Calculations on a (101)-oriented Ti₅AlPb₂ surface in No. 140 (11.6 Å thick film) with PBEsol yield a N(E) within ~0.2 eV of EF of 1.297 states/eV per atom. With LDA, we obtain for a (100)-oriented Hf₄Ru₃Ir surface in No. 139 (11.4 Å thick film) a N(E) within ~0.2 eV of EF of 0.526 states/eV per atom. Calculations on a (100)-oriented Sr₂Ag₂Ga surface in No. 15 (10.0 Å thick film) with PBEsol yield a N(E) within ~0.2 eV of EF of 0.641 states/eV per atom. With r²SCAN+D3(BJ), we obtain for a (101̄0)-oriented V₃Mo₃Si₂ surface in No. 155 (5.8 Å thick film) a N(E) within ~0.2 eV of EF of 0.971 states/eV per atom. With r²SCAN+rVV10, we obtain for Zr₂Si in No. 139 a N(E) within ~0.2 eV of EF of 0.560 states/eV per atom. With PBEsol, we obtain for a (001)-oriented CrB-type YSi surface (17.1 Å thick film) a N(E) within ~0.2 eV of EF of 0.595 states/eV per atom. With PBEsol, we obtain for a (110) slab of PdSn (~10 Å thick, outermost Sn replaced by Pb) a N(E) within ~0.2 eV of EF of 0.367 states/eV per atom. Calculations on Sc3FeIn3Ge2 in P-62m with HSE06 yield a N(E) within ~0.2 eV of EF of 0.199 states/eV per atom. With HSE06, we obtain for a (001)-oriented Co₂Ag₂Cu surface in No. 12 (5.5 Å thick film) a N(E) within ~0.2 eV of EF of 0.303 states/eV per atom, a spin polarisation near the Fermi level of -3.09 % and a maximum local spin moment of 2.276 μB. With PBEsol, we obtain for a (110)-oriented Ca₅Ag₄Zn surface in No. 123 (5.2 Å thick film) (remark: doubtful) a N(E) within ~0.2 eV of EF of 0.819 states/eV per atom. Calculations on a (100)-oriented Ir₃CuZn₄ surface in No. 139 (10.5 Å thick film) with r²SCAN yield a N(E) within ~0.2 eV of EF of 0.403 states/eV per atom. With HISS, we obtain for a (010) slab of CaAgGe₂ (≈8-Å-thick layer with the outermost Ag substituted by Cd, indices in the ordered crystal's lattice basis) a N(E) within ~0.2 eV of EF of 0.201 states/eV per atom.